Calculated properties

Crystal & Symmetry & Functional & Remark & Result \\
\hline
VSr₂N₃ & Cmcm & DFT (r2SCAN) & - & volume 16.9 Å³/atom \\
CoRaIO₆ & P312 & DFT (r2SCAN) & - & Bader partial charge averaged over Ra sites 1.75 e; Bader partial charge averaged over Co sites 1.51 e; Bader partial charge averaged over I sites 3.53 e; Bader partial charge averaged over O sites -1.13 e \\
La2Cu2SnSi & P-6m2 & DFT (r2SCAN) & - & volume 23.4 Å³/atom \\
Sr2CaF6 & Immm & DFT (r2SCAN) & - & minimum Ca–F interatomic distance 2.38 Å; minimum Sr–F interatomic distance 2.48 Å \\
W₃ZrRb₂O₁₂ & R3̄m & DFT (r2SCAN) & - & conduction-band effective mass parallel to the ab plane 0.99 m_e \\
La₃P₂Te & P3̄m1 & r2SCAN+rVV10 & - & bulk elastic modulus 72 GPa \\
CaKSbCl₆ & P312 & r2SCAN+rVV10 & - & E_hull 36 meV/atom; cohesive energy (E_coh) 3.45 eV atom⁻¹; ρ_calc 2.49 g cm⁻³; formation energy per atom including spin-orbit coupling -1.913 eV atom⁻¹ \\
Rb3SrCa2Cl9 & P-3m1 & r2SCAN+rVV10 & - & minimum Ca–Cl interatomic distance 2.66 Å; minimum Sr–Cl interatomic distance 2.80 Å; minimum Rb–Cl interatomic distance 3.71 Å \\
ZnMg₃Sr & P2₁/m & DFT (r2SCAN) & elastically unstable & C11 55.3 GPa; C12 16.4 GPa; C13 25.4 GPa; C22 53.5 GPa; C23 21.3 GPa; C33 65.1 GPa \\
In₂Ag₆Mg & P4₂/mnm & DFT (r2SCAN) & - & Ag 4d orbital occupancy per atom 9.8; centroid of the occupied Ag 4d PDOS (E_F = 0) -5.19 eV; In 5s orbital occupancy per atom 1.4; centroid of the occupied In 5s PDOS (E_F = 0) -6.09 eV; In 5p orbital occupancy per atom 2.9; centroid of the occupied In 5p PDOS (E_F = 0) -3.15 eV \\
GaMnTi & P6₃/mmc & DFT (r2SCAN) & - & electronic density of states at the Fermi level N(E_F) 0.36 per eV per atom \\
WCs₃Cl₂F₆ & C2/m & r2SCAN+U & - & magnitude of the W spin magnetic moment with spin-orbit coupling 0.41 μ_B; net spin magnetisation including spin-orbit coupling 0.92 μB per formula unit \\
Ni₁₂ZrB₆ & R3̄m & DFT (r2SCAN) & - & bulk elastic modulus 234 GPa \\
TiAgZn & P4/nmm & DFT (r2SCAN) & - & V_zz(Ti) -1.02 ×10²¹ V/m²; Ti quadrupolar asymmetry parameter η_Q 0.00; absolute value of the nuclear quadrupole coupling constant of titanium 6.09 MHz; highest Ti NQR frequency 1.31 MHz; V_zz(Ag) 1.85 ×10²¹ V/m²; Ag quadrupolar asymmetry parameter η_Q 0.00 \\
Sn₅Li₂ & P4/mbm & DFT (r2SCAN) & - & calculated E_g 0.00 eV \\
YTl₃I₆ & C2 & r2SCAN+rVV10 & - & calculated minimum direct band gap with spin-orbit coupling 2.69 eV \\